SrMg2Ga4 (Immm) by r²SCAN -> elastic stiffness constant C$_{44}$ 9.5 GPa, elastic stiffness constant C$_{55}$ 29.3 GPa, elastic stiffness constant C$_{66}$ 26.7 GPa